First-principles data

Ag4MgCaSe8 in I-4 by r²SCAN (remark: doubtful: the cell and its end members may not have kept one structure) -> E_mix (ref. CaAg2Se4 and MgAg2Se4, both I41/a) 2.729 meV atom⁻¹